First-principles data

Formula  Symmetry  System  Method  Calculated energy band gap [eV]
CoFe3Ni4  P4/mmm  +3% shear strain between [100] and [001]  AM05  0.00